| Crystal | Symmetry | Theory | Drude plasma frequency [eV] | RMS Fermi velocity [×10⁵ m/s] | Resistivity–mean free path product (ρλ) [×10⁻¹⁶ Ω m²] | Minimum plasma energy ħω_p [eV] | Highest plasma frequency ωp in any direction [eV] | ρ0λ along the best axis [×10⁻¹⁶ Ω m²] |
|---|---|---|---|---|---|---|---|---|
| Ba2PdSi | Amm2 | DFT (r2SCAN) | 2.00 | 3.24 | 42.3 | 1.09 | 2.77 | 23.9 |
| tetragonal AgGa₈Al₅ | I4̄ | DFT (r2SCAN) | 4.89 | 6.70 | 14.8 | 4.82 | 5.04 | 13.6 |
| monoclinic Ba₆Pt₃Ag | P2₁/m | DFT (r2SCAN) | 1.62 | 2.41 | 48.8 | 1.34 | 1.86 | 39.9 |
| monoclinic BaPtP₂ | P2/m | DFT (r2SCAN) | 1.79 | 5.52 | 93.6 | 1.16 | 2.19 | 59.5 |